compound & space group & functional & remark & result \\
\hline
CaY$_2$Sn$_2$ & P4/mbm & DFT (PBE) & - & formation enthalpy -0.67 eV/atom \\
CsRuPt3P2 & Amm2 & DFT (r2SCAN) & the magnetic order is undecided & magnetic moment 0.00 Bohr magnetons per atom \\